{"compound": "amorphous In-Ga-Zn oxide (In:Ga:Zn = 2:1:2)", "system": "Zn atom (bonded to 4 O; 2.87 Å from the defect) at interstitial H (charge +1; as a hydroxyl; nearest metals Zn at 2.4 Å, In at 2.7 Å, In at 2.7 Å, In at 2.8 Å and Zn at 2.9 Å)", "method": "r²SCAN", "remark": "not checked against measurements; a learned potential made the glass; without the cell's charged background, about 0.2 eV higher per unit of positive charge; with the core hole its sign may differ", "initial-state Zn 1s core-level binding energy shift relative to the Zn average in the defect-free film [eV]": -0.09, "change in the atom's initial-state Zn 1s binding energy on introducing the defect [eV]": -0.13}
{"compound": "amorphous In-Zn mixed oxide with a molar In-to-Zn ratio of 1:2", "system": "Zn atom (bonded to 4 O; to 5 O without the defect; 2.35 Å from the defect) at interstitial H (charge +1; as a hydroxyl; nearest metals Zn at 2.3 Å, In at 2.5 Å, In at 2.6 Å, In at 2.8 Å and In at 2.9 Å)", "method": "r²SCAN", "remark": "not checked against measurements; a learned potential made the glass; without the cell's charged background, about 0.2 eV higher per unit of positive charge; with the core hole its sign may differ", "initial-state Zn 1s core-level binding energy shift relative to the Zn average in the defect-free film [eV]": -0.13, "change in the atom's initial-state Zn 1s binding energy on introducing the defect [eV]": 0.12}
{"compound": "amorphous In-Ga-Zn oxide (In:Ga:Zn = 2:1:3)", "system": "Zn atom (bonded to 4 O; 3.86 Å from the defect) at an O vacancy (charge 0; the missing O was bonded to 2 In, 1 Ga and 1 Zn; nearest metals In at 2.3 Å, In at 2.4 Å, Zn at 2.5 Å, Ga at 3.0 Å and Zn at 3.2 Å)", "method": "r²SCAN", "remark": "not checked against measurements; a learned potential made the glass; with the core hole its sign may differ", "initial-state Zn 1s core-level binding energy shift relative to the Zn average in the defect-free film [eV]": -0.38, "change in the atom's initial-state Zn 1s binding energy on introducing the defect [eV]": 0.01}
{"compound": "amorphous In-Ga-Zn oxide (In:Ga:Zn = 2:3:1)", "system": "Zn atom (bonded to 4 O; 2.13 Å from the defect) at an O vacancy holding one H (charge +1; as H on metal; the missing O was bonded to 1 In, 2 Ga and 1 Zn; nearest metals Ga at 2.0 Å, Zn at 2.1 Å, In at 2.3 Å, Ga at 2.4 Å and Ga at 3.4 Å)", "method": "r²SCAN", "remark": "not checked against measurements; a learned potential made the glass; includes a lasting rearrangement of the glass; without the cell's charged background, about 0.2 eV higher per unit of positive charge; with the core hole its sign may differ", "initial-state Zn 1s core-level binding energy shift relative to the Zn average in the defect-free film [eV]": -0.30, "change in the atom's initial-state Zn 1s binding energy on introducing the defect [eV]": -0.32}
{"compound": "amorphous multicomponent oxide with In, Ga and Zn cations in a mole ratio of 1:2:1", "system": "Zn atom (bonded to 5 O; to 4 O without the defect; 3.47 Å from the defect) at an O vacancy holding one H (charge +1; as H on metal; the missing O was bonded to 2 Ga and 1 Zn; nearest metals Ga at 1.6 Å, Zn at 2.6 Å, Ga at 2.7 Å, Ga at 2.9 Å and Ga at 3.1 Å)", "method": "r²SCAN", "remark": "not checked against measurements; a learned potential made the glass; without the cell's charged background, about 0.2 eV higher per unit of positive charge; with the core hole its sign may differ", "initial-state Zn 1s core-level binding energy shift relative to the Zn average in the defect-free film [eV]": 0.04, "change in the atom's initial-state Zn 1s binding energy on introducing the defect [eV]": 0.08}
{"compound": "amorphous In-Zn oxide (In:Zn = 1:3)", "system": "Zn atom (bonded to 4 O; 3.48 Å from the defect) at an O vacancy (charge +2; the missing O was bonded to 1 In and 3 Zn; nearest metals Zn at 2.1 Å, Zn at 2.1 Å, In at 2.5 Å, Zn at 2.8 Å and In at 3.3 Å)", "method": "r²SCAN", "remark": "not checked against measurements; a learned potential made the glass; without the cell's charged background, about 0.2 eV higher per unit of positive charge; with the core hole its sign may differ", "initial-state Zn 1s core-level binding energy shift relative to the Zn average in the defect-free film [eV]": 0.54, "change in the atom's initial-state Zn 1s binding energy on introducing the defect [eV]": 0.47}
{"compound": "amorphous Ga-Zn oxide (Ga:Zn = 5:1)", "system": "Zn atom (bonded to 4 O; 2.97 Å from the defect) at interstitial H (charge -1; as a hydroxyl; nearest metals Zn at 2.2 Å, Ga at 2.6 Å, Ga at 2.7 Å, Ga at 2.8 Å and Ga at 2.9 Å)", "method": "r²SCAN", "remark": "not checked against measurements; a learned potential made the glass; metals trap two of the electrons; includes a lasting rearrangement of the glass; without the cell's charged background, about 0.2 eV higher per unit of positive charge; with the core hole its sign may differ", "initial-state Zn 1s core-level binding energy shift relative to the Zn average in the defect-free film [eV]": -0.14, "change in the atom's initial-state Zn 1s binding energy on introducing the defect [eV]": 0.10}
{"compound": "amorphous Ga-Zn mixed oxide with a molar Ga-to-Zn ratio of 2:1", "system": "Zn atom (bonded to 4 O; 3.44 Å from the defect) at interstitial H (charge -1; as H on metal; nearest metals Ga at 1.7 Å, Zn at 1.8 Å, Ga at 2.2 Å, Zn at 3.0 Å and Ga at 3.1 Å)", "method": "r²SCAN", "remark": "not checked against measurements; a learned potential made the glass; usually not the lowest form at this charge; without the cell's charged background, about 0.2 eV higher per unit of positive charge; with the core hole its sign may differ", "initial-state Zn 1s core-level binding energy shift relative to the Zn average in the defect-free film [eV]": -0.39, "change in the atom's initial-state Zn 1s binding energy on introducing the defect [eV]": -0.20}